formula  symmetry  method  ΔEf [eV per atom]
VCu3  P4/mmm  PBEsol  0.06
ZrPdNiAl  P-6m2  PBEsol  -0.72